gaseous SnBrI, name: bromoiodotin | binary-encounter-Bethe (BEB) theory on Hartree-Fock orbitals with an ωB97M-V threshold (remark: not checked against measurements) | total ionisation cross section σ_ion for 70 eV electrons: 13.3 Å² | total ionisation cross section σ_ion for 100 eV electrons: 12.1 Å² | total ionisation cross section σ_ion for 200 eV electrons: 8.68 Å² | total ionisation cross section σ_ion for 500 eV electrons: 4.72 Å² | total ionisation cross section σ_ion for 1000 eV electrons: 2.77 Å²
substitutional O2 at the Se site in a freestanding GaSe monolayer | r²SCAN+rVV10 (remark: depends on the cell's size; such values missed their lab check) | (0/−1) level relative to the valence band maximum: 2.63 eV | (0/−1) level's depth below the conduction band minimum: -0.04 eV | ε(0/-1) vs. vacuum: -3.45 eV | (−1/−2) level relative to the valence band maximum: 3.11 eV | (−1/−2) level's depth below the conduction band minimum: -0.52 eV | ε(-1/-2) vs. vacuum: -2.97 eV
amorphous InGaZnO4 of low density (5.24 g/cm³), O atom (bonded to 4 In at 2.12 to 2.49 Å), defect-free, quenched sample 4 | HSE06 on r²SCAN geometries (remark: such values missed their lab check; a learned potential made the glass) | ¹⁷O C_Q: 3.35 MHz
negative-ion formation pathway P(NH2) + e⁻ → NH2⁻ + P in the gas phase | ωB97M-V//ωB97X-D3(BJ) (remark: not checked against measurements; a ground state's spin is unsure) | thermodynamic threshold energy at 0 K: 2.55 eV
Ru(0001) (clean surface), P atom (bonded to 3 Ru of the surface) of reacted PH3 (split into P (on Ru) and 3 × H (on Ru)), areal coverage of 0.99 per square nanometer | r²SCAN ΔSCF on r²SCAN+rVV10 geometries (remark: its lab check passed, but had no case like this; other products may be lower) | BE(P 2p3/2) relative to the Fermi edge with single-line experimental calibration: 128.18 eV
ZrO2 (amorphous), one H2O molecule, energetically preferred site in one glass model, centered 2.12 Å from the nearest atom of the unperturbed network, closest approach H–O at 1.31 Å | rev-vdW-DF2 on r²SCAN+rVV10 geometries (remark: not checked against measurements; a learned potential made the glass; bonds of the glass change; for the intact gas, which may also react with the glass) | energy of solution from the gas phase (negative if energetically favourable): -0.80 eV
amorphous multicomponent oxide with In, Ga and Zn cations in a mole ratio of 5:1:3, O atom (neighbours Ga at 1.90 Å (which has 5 O), Zn at 2.00 Å (4 O), In at 2.22 Å (5 O), In at 2.30 Å (5 O)), non-defective cell, melt-quench realization 3, spectrum broadened by 1 eV, photon energies calibrated using the experimental ZnO peak | LAK with a full core hole on r²SCAN geometries (remark: such values missed their lab check; a learned potential made the glass) | oxygen K-edge XAS onset (0.25 Mb cross-section threshold): 532.46 eV | O K-edge absorption centroid position in the 528–548 eV window: 538.17 eV | O K-edge XANES peak energy (peak 1 of 2): 534.4 eV | O K-edge XAS peak position (peak 2 of 2): 538.5 eV
first saddle point along the path for aqueous-phase Si–N cleavage by OH⁻ in a Si(NH2)F2–NHSiH3 cluster representing silicon nitride, 3 further explicit waters, etchant at 1 mol/L, associative path; at this point: Si-O forms and H transfer | ωB97M-V/SMD//B3LYP-D4 | Si-N WBO (bond to leaving group): 0.83 | partial charge on the central Si from IAO population analysis: 1.94 e | IAO-derived partial atomic charge on the N being displaced: -1.23 e | WBI of the forming Si–O bond: 0.09
bare CoSi2(111), ending in a Si-Co-Si trilayer, surface Co atom (bonded to 7 Si, and to S of the adsorbate; 0.4 Å below the adsorbate-free surface's top heavy atom) beside reacted SF4 (split into FS (on Co and Si) and 3 × F (on Si)), coverage 0.91 per nm² | RPBE ΔSCF on r²SCAN+rVV10 geometries (remark: its lab check passed, but had no case like this; other products may be lower) | ΔEB(Co 2p3/2) relative to the substrate line: 0.12 eV
T-phase (P42/nmc) HfO2 (101) film with 6 layers of metal ions and vacuum on both sides, indexed on a 3.6 × 3.6 × 5.2 Å cell, bare, doped with 2 N for O and 1 O vacancy per 45 Å² cell, dopants in the outermost cation layer | LDA on r²SCAN+rVV10 geometries (remark: not checked against measurements; the doped film is only metastable) | nitrogen doping energy ΔE for film + NH3 → doped film + H2O: 2.675 eV per N | doping-induced change in the vacuum level difference (dopant-side surface minus opposite surface): 0.24 eV
gas-phase dissociative ionization e⁻ + ZrCpMe → ZrCp + CH3⁺ + 2 e⁻ | ωB97M-V//ωB97X-D3(BJ) (remark: not checked against measurements; a ground state's spin is unsure) | thermodynamic threshold energy at 0 K: 12.84 eV
gas-phase DI channel e⁻ + AlH3(AsH3) → 2e⁻ + AlH2(AsH3)⁺ + H | B2GP-PLYP-D3(BJ)//ωB97X-D3(BJ) (remark: not checked against measurements) | thermodynamic threshold energy at 0 K: 9.38 eV
2H-WSe2, lanthanum-for-tungsten substitution (LaW), atoms exchanged with reservoirs of the pure elements | r²SCAN+rVV10 with HSE06 band edges (remark: not checked against measurements) | defect formation enthalpy with the Fermi energy at midgap: 0.66 eV | preferred defect charge q with the electron chemical potential at mid-gap: -1 e
3C-SiC, V_Si, +2 charge state, 1 × 10²⁰ defects per cm³, excluding phonon scattering by free carriers | PBEsol (partly with r²SCAN force constants) + T-matrix and Boltzmann transport (remark: the same calculation in r2SCAN missed its lab check on dopants that give free carriers; the defect's scattering is probably a little low; the change in the bonds probably reaches beyond the atoms calculated; rough, as its electronic state depends on the k-points; a lower structure may have been missed; this charge state may not be the stable one; sensitive to a small gap between the defect's levels) | mode-averaged phonon-defect scattering rate at ν = 2 THz: 1.4 ns⁻¹ | mode-averaged phonon-defect scattering rate at ν = 3 THz: 7.6 ns⁻¹ | mode-averaged phonon-defect scattering rate at ν = 4 THz: 27 ns⁻¹ | mode-averaged phonon-defect scattering rate at ν = 6 THz: 150 ns⁻¹ | mode-averaged phonon-defect scattering rate at ν = 8 THz: 200 ns⁻¹ | mode-averaged phonon-defect scattering rate at ν = 12 THz: 130 ns⁻¹
the reaction Ti(C2H5)F3* → TiF3* + C2H5* on Al-terminated γ-TiAl(110) | harmonic transition-state theory on r²SCAN+rVV10//rev-vdW-DF2 (remark: the same calculation in rev-vdW-DF2 missed its lab check on barriers; the energy of spin polarization is rev-vdW-DF2's; the slab's lower magnetic state isn't used) | 300 °C reverse rate constant per site at unit coverages, log10(k/s⁻¹): 10.2
a-TiO2 slab with 4.1 surface OH per nm², aniline adsorbed, 1.46 nm² supercell | transition-state theory on optB88-vdW//r²SCAN+rVV10 (remark: not checked against measurements; one patch of a glass that a learned potential made) | activation energy of non-dissociative desorption at 250 °C (Arrhenius): 1.23 eV | log10 of the first-order rate constant for molecular desorption in s⁻¹ at 150 °C: 3.3 | log10 of the first-order rate constant for molecular desorption in s⁻¹ at 250 °C: 6.1 | log10 of the first-order rate constant for molecular desorption in s⁻¹ at 350 °C: 8.0 | log10 of the first-order rate constant for molecular desorption in s⁻¹ at 450 °C: 9.3